DFT results

* In2GaSe4, sheet, +3% biaxial strain in its plane: SevenNet-l3i5 (machine-learned potential) E(ε) − E(0) 9.330 meV atom⁻¹, mean normal membrane stress (tension positive) 2.259 N/m